Compound & Symmetry & Case & Functional & E$_{vac}$ − E$_{VBM}$ [eV] \\
\hline
GaAlP2 & R3m & (11-20) surface, 11.7 Å film & PBE+D3(BJ) & 5.53 \\